Computed values

Calculations on Sn(NMe2)4 adsorbed on bare NiAl(110) (adsorbed without dissociation, 1.08/nm²) with r²SCAN+rVV10 (remark: partly dissociated, with a bond stretched by over 18%) yield a shortest Sn-Ni bond length between adsorbate and surface of 2.48 angstrom, a shortest N-Al bond length between adsorbate and surface of 1.98 angstrom, a largest Δr(Sn–N) upon adsorption of 0.420 angstrom, a largest Δr(C–N) upon adsorption of 0.023 angstrom and a largest Δr(C–H) upon adsorption of -0.015 angstrom.